Calculated properties

At the r2SCAN+rVV10 level, RuAl(100) on WC(10-11), lattice match 4 shows an interfacial work of separation of 6.16 J/m^2, a shortest nearest-neighbour distance across the interface of 2.10 Å and a contact potential difference Φ(RuAl) − Φ(WC) of 0.145 eV.
At the r2SCAN+rVV10 level, LuIr<sub>2</sub>(111) on CaIn<sub>2</sub>P<sub>2</sub>(0001) (remark: this method failed a lab check: work of separation) shows an interfacial work of separation of 2.81 J/m^2.
According to r2SCAN, Hf<sub>0.9</sub>Be<sub>0.1</sub>O<sub>1.9</sub>/GaN (remark: a learned potential made the glass) has an insulator density of 8.68 g/cm³ and an insulator's high-frequency relative permittivity ε<sub>∞</sub> of 4.07.
According to r2SCAN+rVV10, SiGe(110) on RbCl(110) has an interfacial work of separation of 0.280 J/m^2, a shortest nearest-neighbour distance across the interface of 2.20 Å and an interface dipole potential of 2.24 eV.
At the a dielectric-dependent hybrid+SOC level, the β-Ga<sub>2</sub>O<sub>3</sub>/β-AlGaO<sub>3</sub> heterojunction grown on β-Ga<sub>2</sub>O<sub>3</sub>(−201) shows an electron barrier from β-Ga<sub>2</sub>O<sub>3</sub> into β-AlGaO<sub>3</sub> of 0.850 eV, a calculated energy gap of β-Ga<sub>2</sub>O<sub>3</sub> of 5.05 eV and a calculated energy gap of β-AlGaO<sub>3</sub> of 6.05 eV.
According to r2SCAN+rVV10, a Pt(001)/MgWO<sub>4</sub>(010) (wolframite type) stack has a vertical distance across the interface of 2.23 Å.
According to r2SCAN+rVV10, P-4m2 HgCdTe2(001) [zincblende (100)] on P21/c TaON(11-1) has an interfacial work of separation of 0.372 J/m^2, a shortest nearest-neighbour distance across the interface of 2.63 Å and an interface dipole potential of -0.0238 eV.
At the r2SCAN+rVV10 level, Zr(0001) on InSb(111)A (remark: this method failed a lab check: work of separation) shows an interfacial work of separation of 2.44 J/m^2.
According to HSE06 with r2SCAN's spin-orbit shift, a bilayer with MoSSe on top of WS<sub>2</sub> has a calculated energy gap of WS<sub>2</sub> of 2.04 eV and a calculated energy gap of MoSSe of 1.94 eV.
At the r2SCAN level, Hf5 Te4 (I4/m) shows an E<sub>f</sub> of -0.72 eV atom⁻¹.
At the r2SCAN+rVV10 with HSE06 band edges level, P-43m Cu3NbS4(110) on R-3m GeSb2Te4(0001) shows a hole barrier from Cu<sub>3</sub>NbS<sub>4</sub> into GeSb<sub>2</sub>Te<sub>4</sub> of -0.577 eV and an electron barrier from GeSb<sub>2</sub>Te<sub>4</sub> into Cu<sub>3</sub>NbS<sub>4</sub> of 1.77 eV.
At the r2SCAN+rVV10 level, a Na(110)/YAlO<sub>3</sub>(100) (orthorhombic perovskite type) stack shows a vertical distance across the interface of 1.94 Å.
At the HSE06+SOC level, the Zn<sub>0.5</sub>Cd<sub>0.5</sub>S<sub>0.875</sub>Se<sub>0.125</sub>/ZnSe heterojunction grown on ZnSe(001) shows an electron barrier from Zn<sub>0.5</sub>Cd<sub>0.5</sub>S<sub>0.875</sub>Se<sub>0.125</sub> into ZnSe of 0.417 eV, a hole barrier from Zn<sub>0.5</sub>Cd<sub>0.5</sub>S<sub>0.875</sub>Se<sub>0.125</sub> into ZnSe of -0.535 eV, a calculated energy gap of Zn<sub>0.5</sub>Cd<sub>0.5</sub>S<sub>0.875</sub>Se<sub>0.125</sub> of 2.44 eV and a calculated energy gap of ZnSe of 2.32 eV.
At the r2SCAN+rVV10 level, P63/mmc Mg(10-10) on P-1 Fe3Al2Si3(001) shows a shortest nearest-neighbour distance across the interface of 2.53 Å and an interface dipole potential of -0.878 eV.
According to r2SCAN+rVV10, Pnma GeSe(100) on C2/c Lu2SiO5(11-1) has an interfacial work of separation of 0.714 J/m^2, a shortest nearest-neighbour distance across the interface of 1.99 Å and an interface dipole potential of 1.39 eV.
According to r2SCAN+rVV10, P-4m2 AlGaAs2(100) [zincblende (110)] on R-3c AlF3(10-14) has an interfacial work of separation of 0.915 J/m^2, a shortest nearest-neighbour distance across the interface of 1.80 Å and an interface dipole potential of -1.47 eV.
At the HSE06+SOC level, the Ge/Ge<sub>0.46875</sub>Si<sub>0.53125</sub> heterojunction grown on Ge(001) shows an electron barrier from Ge into Ge0.46875Si0.53125 of -0.373 eV, a hole barrier from Ge into Ge0.46875Si0.53125 of 0.304 eV, a calculated energy gap of Ge of 0.716 eV and a calculated energy gap of Ge0.46875Si0.53125 of 0.646 eV.
According to r2SCAN+rVV10, TiO(20-1) on Sb<sub>2</sub>Te(0001), lattice match 2 has an interfacial work of separation of 1.65 J/m^2, a shortest nearest-neighbour distance across the interface of 2.76 Å and a contact potential difference Φ(TiO) − Φ(Sb<sub>2</sub>Te) of -1.64 eV.
At the r2SCAN+rVV10 level, Bi<sub>2</sub>SiO<sub>5</sub>(100) on Ge<sub>2</sub>ON<sub>2</sub>(110) shows an interfacial work of separation of 1.93 J/m^2, a shortest nearest-neighbour distance across the interface of 1.78 Å and an interface dipole potential of -2.09 eV.
At the r2SCAN+rVV10 with HSE06 band edges level, a TaON(100)/monoclinic BiVO<sub>4</sub>(010) stack shows a hole barrier from TaON into BiVO<sub>4</sub> of 0.554 eV and an electron barrier from BiVO<sub>4</sub> into TaON of 0.493 eV.
According to r2SCAN+rVV10, ScAlO<sub>3</sub>(001) on Ca<sub>3</sub>V<sub>2</sub>O<sub>8</sub>(100) has an interfacial work of separation of 1.87 J/m^2, a shortest nearest-neighbour distance across the interface of 2.08 Å and an interface dipole potential of 0.648 eV.
According to r2SCAN, AlPd/HfO<sub>2</sub> (remark: a learned potential made the glass) has a work function of the metal surface exposed by separating the interface of 4.35 eV and an unrelaxed work of adhesion of 1.75 J/m^2.
According to r2SCAN+rVV10, ZrS<sub>3</sub>(001) on Bi<sub>2</sub>Se<sub>3</sub>(0001) has an interfacial work of separation of 0.288 J/m^2, a shortest nearest-neighbour distance across the interface of 3.59 Å and an interface dipole potential of -0.0768 eV.
According to HSE06, Mg3 S1 Se2 (Cc) has an electron Fermi-surface complexity factor calculated with the HSE06 hybrid functional of 1, a m<sub>e</sub>* (HSE06, lightest direction) of 0.23 m_e, a largest principal electron effective mass (HSE06) of 0.23 m_e, a smallest HSE06 direct gap between the first and second conduction bands near the band edge of 1.58 eV, an assured N<sub>v</sub>*K* for electrons (HSE06) of 1 and an assured HSE06 electron DOS effective mass of 0.23 m_e.